According to HSE06 on r2SCAN geometries, an O atom (bonded to 1 In, 1 Ga and 2 Zn; 3.39 Å from the defect) at an O vacancy holding one H (charge +1; as H on metal; the missing O was bonded to 1 In, 1 Ga and 1 Zn; nearest metals Ga at 1.7 Å, Zn at 2.1 Å, In at 2.3 Å, Zn at 2.8 Å and Zn at 3.0 Å) in InGaZnO₄ with an amorphous structure (remark: such values missed their lab check; a learned potential made the glass) has a quadrupole coupling C_Q of ¹⁷O of -1.35 MHz.